DFT results

Within DFT (r2SCAN), ScSi on Si(111), with segregated S is found to have an interface energy of 0.44 J/m².
Within r2SCAN with HSE06 band edges, Ru2Si on Si(001), with segregated Pt (remark: this method failed its lab check) is found to have an electron barrier of 0.78 eV and a hole barrier of 0.34 eV.
Within r2SCAN+rVV10 with HSE06 band edges, a film of PrHg(111) on InSe(0001) (P$\bar{6}$m2) (remark: this method failed a lab check: a barrier's change between two metals on one substrate; 4f levels left out) is found to have an electron barrier of 0.84 eV and a hole barrier of 0.27 eV.
TiW(100) [bcc (100)]/MgSe$_2$(100) was studied in r2SCAN+rVV10, where its shortest distance across equals 2.51 Å and its interface dipole equals -1.59 eV.
Within DFT (r2SCAN), YGe in contact with Si(110) is found to have an interface energy of -0.15 J/m².
Within r2SCAN+rVV10 with HSE06 band edges, P63mc CdS(11-20) on C2/c SrSiO3(10-1) is found to have a valence offset (film less substrate) of 2.22 eV and a conduction offset (film less substrate) of -2.05 eV.
Within DFT (r2SCAN), ScPd$_2$Ga in contact with SiGe(001) is found to have an interface energy of 0.31 J/m².
Within r2SCAN+rVV10, NbRu(101)/hexagonal MoTe$_2$(0001) is found to have a shortest distance across of 2.61 Å and an interface dipole of 0.26 eV.